DFT results

According to PBEsol, Y8InSe4 (I4/m) has a volume of 26.4 Å³/atom. According to PBEsol, the Mg(Pt) defect (site 2 of 2) in FePt3 (P4/mmm, no. 123) (1 in 24) has a substitution energy of -0.91 eV. At the r²SCAN level, the Mo(Ag)^{0} defect in Mo5RuAgAl (Pmm2, no. 25) (32-atom cell) shows a mean outward shift of the defect site's first shell of neighbours of -0.018 Å and a largest shift of a host atom of 0.052 Å. At the PBEsol level, Co2Pt3Ni4 (C2/m, no. 12) shows a formation energy of -0.07 eV/atom.